Calculated properties

With r2SCAN+rVV10, we obtain for a wurtzite-type AlN(0001) capacitor with Hf-terminated HfN(111) electrodes at zero bias (8 cation planes thick, rock-salt HfN strained to fit the film, abrupt single-domain model) (remark: not checked against measurements) a second in-plane principal strain ε2 of the electrode lattice-matched to the film (tension positive) of -2.8 % and a higher principal misfit strain in the electrode fitted to the film (+ tensile, − compressive) of -2.8 %.
With r2SCAN+rVV10, we obtain for the band of the rock of NH2 bonded to Ga (mixed with the rock of NH3 bonded to Ga; wag of NH2 bonded to Ga; the highest in wavenumber of 3 such; one mode per cell) on GaN(0001), with NH2 on three in four of the top Ga atoms and NH3 on the rest (1.0 nm² cell) (remark: not checked against measurements; the slab has an unscreened polarization field) an infrared band strength per cell for out-of-plane polarisation of 17 km/mol.